DFT (LDA) run on NbSeTe (P-6m2), P-6m2 order with 30% unlike pairs (remark: doubtful: it includes the strain energy of another functional's geometry) finished: energy relative to the P-6m2 order with 35% unlike pairs = 1.695 meV/atom